Task: estimate the r2SCAN+D3(BJ) result for the (010) surface plane of monoclinic NbVO5 (space group No. 11) (5.5 Å film).
Answer: calculated bandgap 2.55 eV

Q: What does DFT-PBEsol give for the (010) surface plane of orthorhombic RuCoCu2Al5 (space group No. 44) (18.5 Å film)?
A: The calculated bandgap is 0.00 eV.

Q: What does DFT-r2SCAN give for the (11-20) surface plane of hexagonal Mo2CSi (space group No. 187) (5.9 Å film)?
A: The calculated bandgap is 0.00 eV.

Q: What does HISS give for the (110) surface plane of cubic NbMnCoGa (space group No. 216) (4.2 Å film) (remark: doubtful)?
A: The calculated bandgap is 0.22 eV.